Computed values

diffusion Monte Carlo on cohesion (with LDA's fixed nodes, against r2SCAN) gives YSr2SbO6 (P2_1/c, #14) a ΔE_coh (DMC − DFT) of 0.10 eV per atom.